First-principles data

According to r2SCAN, Rh2MoWO10 (Pmm2) has a mean distance from W to its 5 nearest neighbours of 1.903 Å.